Computed values

MnP-type palladium monogermanide, rich: Ge by DFT (r2SCAN) -> surface formation energy of the most favourable termination of the easiest face at the Ge-rich extreme 0.96 J m⁻²